1. the reaction Mo((CH3)3CN)2(N(CH3)2)2(g) + 2 AlH3(N(CH3)3)(g) → Mo(s) + 2 AlH3(g) + 6 CH3NCH2(g) + 3 C2H6(g): optB88-vdW//rev-vdW-DF2 (remark: this method missed its lab check, putting depositions too far uphill) electronic reaction energy 7.95 eV, reaction free energy with each gas at 1 bar (200 °C) 1.02 eV, reaction free energy with each gas at 1 bar (300 °C) -0.25 eV, reaction free energy with each gas at 1 bar (400 °C) -1.52 eV
2. reaction MoF6(g) + 3/2 H2(g) + NH3(g) → MoN(s) + 6 HF(g): r²SCAN+rVV10//rev-vdW-DF2 (remark: this method missed its lab check, putting depositions too far uphill) electronic reaction energy 1.36 eV, reaction free energy with each gas at 1 bar (200 °C) -0.27 eV, reaction free energy with each gas at 1 bar (300 °C) -0.62 eV, reaction free energy with each gas at 1 bar (400 °C) -0.97 eV
3. reaction CoCp2(g) + 5 HCHO(g) → Co(s) + 5 C2H2(g) + 5 CO(g) + 5 H2(g): rev-vdW-DF2 (remark: this method missed its lab check, putting depositions too far uphill) electronic reaction energy 12.22 eV, reaction free energy with each gas at 1 bar (200 °C) 4.76 eV, reaction free energy with each gas at 1 bar (300 °C) 3.47 eV, reaction free energy with each gas at 1 bar (400 °C) 2.16 eV
4. reaction 2 MoH2Cp2(g) + (CH3)3CNH2(g) → Mo2N(s) + 61/14 CpH(g) + 31/14 CH4(g): rev-vdW-DF2 (remark: this method missed its lab check, putting depositions too far uphill) electronic reaction energy -0.33 eV, reaction free energy with each gas at 1 bar (200 °C) -3.18 eV, reaction free energy with each gas at 1 bar (300 °C) -3.75 eV, reaction free energy with each gas at 1 bar (400 °C) -4.31 eV
5. reaction TiF4(g) + 11/4 Si3H8(g) → TiSi2(s) + 1/2 SiF2(g) + 3 SiH3F(g) + H2(g) + 11/4 SiH4(g): optB88-vdW//rev-vdW-DF2 (remark: this method missed its lab check, putting depositions too far uphill) electronic reaction energy -0.33 eV, reaction free energy with each gas at 1 bar (200 °C) -2.03 eV, reaction free energy with each gas at 1 bar (300 °C) -2.35 eV, reaction free energy with each gas at 1 bar (400 °C) -2.66 eV
6. reaction Ru(tmm)(CO)3(g) + 4 O3(g) → Ru(s) + 5 CO2(g) + 2 CO(g) + 3 H2O(g), tmm: trimethylenemethane: optB88-vdW//rev-vdW-DF2 (remark: this method missed its lab check, putting depositions too far uphill) electronic reaction energy -29.39 eV, reaction free energy with each gas at 1 bar (200 °C) -32.57 eV, reaction free energy with each gas at 1 bar (300 °C) -33.26 eV, reaction free energy with each gas at 1 bar (400 °C) -33.93 eV
7. reaction Ir(hfac)(CO)2(g) + 5/3 O3(g) → Ir(s) + 5/2 CF2O(g) + 2 CO2(g) + 5/2 CO(g) + HF(g), hfac: hexafluoroacetylacetonate: rev-vdW-DF2 (remark: this method missed its lab check, putting depositions too far uphill) electronic reaction energy -10.73 eV, reaction free energy with each gas at 1 bar (200 °C) -14.90 eV, reaction free energy with each gas at 1 bar (300 °C) -15.71 eV, reaction free energy with each gas at 1 bar (400 °C) -16.52 eV
8. reaction 1/2 [ScI3]2(g) + 4 SiCl4(g) + 7/2 H2(g) → ScSi(s) + 3 SiCl3I(g) + 7 HCl(g): r²SCAN+rVV10//rev-vdW-DF2 (remark: this method missed its lab check, putting depositions too far uphill) electronic reaction energy 7.20 eV, reaction free energy with each gas at 1 bar (200 °C) 5.52 eV, reaction free energy with each gas at 1 bar (300 °C) 5.17 eV, reaction free energy with each gas at 1 bar (400 °C) 4.83 eV
9. reaction Rh(MeCp)(chd)(g) + 12 H2O(g) → Rh(s) + C6H6(g) + 6 CO2(g) + 33/2 H2(g), chd: 1,3-cyclohexadiene: RPBE//rev-vdW-DF2 (remark: this method missed its lab check, putting depositions too far uphill) electronic reaction energy 4.52 eV, reaction free energy with each gas at 1 bar (200 °C) -3.88 eV, reaction free energy with each gas at 1 bar (300 °C) -5.02 eV, reaction free energy with each gas at 1 bar (400 °C) -6.21 eV
10. reaction Pt(CH3)3Cp(g) + 23 H2O2(g) → Pt(s) + 8 CO2(g) + 30 H2O(g): r²SCAN+rVV10//rev-vdW-DF2 (remark: this method missed its lab check, putting depositions too far uphill) electronic reaction energy -75.17 eV, reaction free energy with each gas at 1 bar (200 °C) -84.37 eV, reaction free energy with each gas at 1 bar (300 °C) -86.20 eV, reaction free energy with each gas at 1 bar (400 °C) -87.98 eV
11. reaction Ni(tmeda)Cl2(g) + 2 Zn(C2H5)2(g) → Ni(s) + 2 Zn(C2H5)Cl(g) + 3/2 C2H4(g) + 1/2 C2H6(g) + 2 C2H2(g) + 2 HCN(g) + 11/2 H2(g), tmeda: tetramethylethylenediamine: rev-vdW-DF2 (remark: this method missed its lab check, putting depositions too far uphill) electronic reaction energy 9.24 eV, reaction free energy with each gas at 1 bar (200 °C) 0.19 eV, reaction free energy with each gas at 1 bar (300 °C) -1.34 eV, reaction free energy with each gas at 1 bar (400 °C) -2.89 eV
12. reaction Ti(N(CH3)2)3Cp(g) + SiH4(g) → TiSi(s) + 3 CH3NCH2(g) + 5/2 C2H4(g) + H2(g): rev-vdW-DF2 (remark: this method missed its lab check, putting depositions too far uphill) electronic reaction energy 4.09 eV, reaction free energy with each gas at 1 bar (200 °C) 0.47 eV, reaction free energy with each gas at 1 bar (300 °C) -0.23 eV, reaction free energy with each gas at 1 bar (400 °C) -0.92 eV
13. reaction ZrCl4(g) + 4 SiH2I2(g) → ZrSi2(s) + 2 SiCl2(g) + 4 H2(g) + 8 I(g): optB88-vdW//rev-vdW-DF2 (remark: this method missed its lab check, putting depositions too far uphill) electronic reaction energy 17.24 eV, reaction free energy with each gas at 1 bar (200 °C) 12.60 eV, reaction free energy with each gas at 1 bar (300 °C) 11.66 eV, reaction free energy with each gas at 1 bar (400 °C) 10.73 eV
14. reaction 21/4 ZrSi2(s) + ZrCpCl3(g) → 11/2 ZrSi(s) + 5 SiC(s) + 3/4 ZrCl4(g) + 5/2 H2(g): rev-vdW-DF2 (remark: this method missed its lab check, putting depositions too far uphill) electronic reaction energy -2.06 eV, reaction free energy with each gas at 1 bar (200 °C) -3.41 eV, reaction free energy with each gas at 1 bar (300 °C) -3.58 eV, reaction free energy with each gas at 1 bar (400 °C) -3.75 eV
15. the reaction Zr(N(CH3)2)4(g) + 7 AlH3(N(CH3)3)(g) → ZrAl3(s) + 4 AlH2(N(CH3)2)(g) + 7 N(CH3)3(g) + 13/2 H2(g): optB88-vdW//rev-vdW-DF2 (remark: this method missed its lab check, putting depositions too far uphill) electronic reaction energy 2.69 eV, reaction free energy with each gas at 1 bar (200 °C) -3.44 eV, reaction free energy with each gas at 1 bar (300 °C) -4.61 eV, reaction free energy with each gas at 1 bar (400 °C) -5.79 eV
16. the reaction 5 Ti(CH3)2Cp2(g) + 3/2 Si3H8(g) → Ti5Si3(s) + 10 CpH(g) + 5 C2H4(g) + 3 H2(g) + 3/2 SiH4(g): optB88-vdW//rev-vdW-DF2 (remark: this method missed its lab check, putting depositions too far uphill) electronic reaction energy 8.35 eV, reaction free energy with each gas at 1 bar (200 °C) -1.14 eV, reaction free energy with each gas at 1 bar (300 °C) -2.96 eV, reaction free energy with each gas at 1 bar (400 °C) -4.74 eV